DFT-r2SCAN gives Y12ZrPd12Sn11 (space group Amm2) a calculated electronic band gap of 0.0 eV.